Calculated properties

* bare α-Al2O3(0001), ordered monolayer of the alcohol C4H10O (R-OH → RO* + H*, R = butyl, H* on a surface anion), 5.11 molecules per nm², 1 per cell: r²SCAN+rVV10 on rev-vdW-DF2 geometries (remark: not checked against measurements) average reaction energy per adsorbate (uncoated surface and gas as reference, negative = favourable) -2.04 eV
* wurtzite CdS in P63mc, Ni on Cd's site: r²SCAN+rVV10 with HSE06 band edges (remark: less sure for a partly filled d or f shell; a charge may not be stable; this method missed its lab check) (−1/0) thermodynamic transition level above the valence band edge 2.17 eV, (−1/0) thermodynamic transition level below the conduction band edge 0.06 eV
* intermediate of the gas-phase ligand exchange Ir(acac)(CO)2 + BCl3 → IrCl(CO)2 + BCl2OC(CH3)(CHC(CH3)(O)), singlet, with both the old and the new bonds; acac: acetylacetonate: ωB97X-D3(BJ) B–O distance (bond formed in the reaction) 1.43 angstrom, MBO(B–O) for the bond formed during the reaction 1.03
* gas-phase dissociation Ti(NHMe)4 → Ti(NHMe)3 + NHMe: PBE0-D3(BJ)//ωB97X-D3(BJ) (remark: not checked against measurements) dissociation energy at 0 K 3.35 eV
* Al at the Σ5 (210)[001] symmetric tilt grain boundary in fcc Ir, one solute atom per 0.83 nm²: DFT-PBEsol (remark: the same calculation in r2SCAN missed its lab check) segregation energy at the most stable site, relative to a substitutional site in bulk Ir (negative = favorable segregation) -0.46 eV
* 4H-silicon carbide in P63mc, #186, C-site O adjacent to F at an interstitial site (O_C–F_i), 4H polytype, charge 0, spin 1/2, on the quasi-cubic site of C, about Cs symmetry, nucleus: Si with 4 C at 1.89 to 1.90 Å, 3.3 Å from the atom with the most spin: DD-PBE0 on HSE06 geometries (remark: the isotropic part lacks core polarization) isotropic hyperfine interaction with the ²⁹Si nucleus -89.9 MHz, A_dip(²⁹Si) (A∥ = A_iso + 2A_dip) -2.03 MHz
* AlB4Lu in Cmmm, #65, r2SCAN structure, axes c < a < b: PBEsol + Boltzmann transport with a constant mean free path (remark: the same calculation in r2SCAN missed its lab check; so anisotropic that a polycrystal's value can lie far from the mean) ordinary Hall coefficient R0 at 295 K in a weak field parallel to a (negative for electron-like carriers) -3.61 ×10⁻¹⁰ m³/C, ordinary Hall effect (OHE) coefficient in a weak b-axis magnetic field at 295 K (negative for electrons) 4.06 ×10⁻¹⁰ m³/C, initial slope dρ_H/dB of the ordinary Hall resistivity at 295 K for B ∥ c (negative if electron-like) -3.31 ×10⁻¹⁰ m³/C, orientationally averaged weak-field ordinary Hall coefficient at 295 K -0.954 ×10⁻¹⁰ m³/C
* amorphous ternary oxide containing indium and zinc in a mole ratio of 1 to 1, In atom (with a share of the trapped electrons; neighbours O at 2.04, 2.15, 2.29 and 2.29 Å; nearest metal Zn at 2.96 Å; 1.92 Å from the defect) at an O vacancy (charge 0; the missing O was bonded to 4 In; nearest metals In at 1.9 Å, In at 2.1 Å, In at 2.2 Å, In at 2.4 Å and Zn at 3.5 Å): DFT-r2SCAN (remark: not checked against measurements; a learned potential made the glass; it may ionize in a larger cell; with the core hole its sign may differ) ΔEB(In 1s, initial state) with respect to the pristine-film In average 0.26 eV, initial-state contribution to the In 1s binding energy shift, referenced to the same atom with no defect present 0.20 eV